Sc3Si on amorphous ZrO2 was studied in r²SCAN (remark: a learned potential made the glass), where its work function of the parted electrode equals 3.232 eV and its unrelaxed work of separation equals 4.423 J/m².

Within r2SCAN with hybrid band edges, a Si0.9Sc0.1O1.95 gate dielectric on InAlAs2 (remark: a learned potential made the glass; this method failed its lab check) is found to have an electron barrier of 3.291 eV and a hole barrier of 4.475 eV.

Pnma CaTiO3(010) on I41/a SrZnF4(001) was studied in r2SCAN+rVV10 with HSE06 band edges, where its valence offset (film less substrate) equals 1.12 eV and its conduction offset (film less substrate) equals -2.61 eV.

Within r2SCAN+rVV10, trigonal Ta2C(0001) grown on tetragonal AgInS2(110) (remark: this method failed a lab check: work of separation) is found to have a work of separation of 3.03 J/m².

Pm-3m RuAl(110) on P-3m1 Pr2O3(0001) was studied in r2SCAN+rVV10 with HSE06 band edges (remark: this method failed a lab check: a barrier's change between two metals on one substrate; 4f levels left out), where its electron barrier equals 1.73 eV and its hole barrier equals 3.46 eV.

Within r2SCAN with HSE06 band edges, the crystalline ZrN/ZrO2 interface, with 4.5 interfacial O atoms per nm² (remark: a learned potential made the glass; doubtful) is found to have a hole barrier of 3.868 eV.

rhombohedral LaCuO3(10-14) grown on orthorhombic Cs2Se3(010) was studied in r2SCAN+rVV10 (remark: this method failed a lab check: work of separation), where its work of separation equals 0.56 J/m².

monolayer WSSe (Se side down) on Ru(10-10) was studied in r2SCAN+rVV10, where its unrelaxed work of separation equals 1.281 J/m², its spacing equals 2.344 Å, its work function of the contact equals 4.850 eV and its change of vacuum level on adding the sheet equals 0.114 eV.